First-principles data

Task: estimate the G0W0 from r2SCAN + r2SCAN relaxation energies result for Cd on Hf's site in HfO2 [P42/nmc] (remark: the host's gap may be too narrow; the carriers probably lie mostly on the host's atoms; not converged with the cell's size; not checked against measurements).
Answer: trap level E_t − E_v (2-/0) 1.46 eV

Task: estimate the hybrid DFT (HSE06) result for mercury incorporated on the silicon sublattice (Hg_Si) in quartz (SiO2) [P3_221] (charge -1, spin 1/2, about C2 symmetry, nucleus: O with 1 Si at 1.59 Å and 1 Hg at 1.98 Å, 1.98 Å from the atom with the most spin, mean of 2 alike).
Answer: spin-up minus spin-down p occupation in the atom's PAW sphere 0.109 electrons